## RbClO₂ [Cmcm, no. 63]
r2SCAN meta-GGA results
bulk modulus: 20 GPa

## FeSn2 [C2/m]
r2SCAN meta-GGA results
bulk modulus: 58 GPa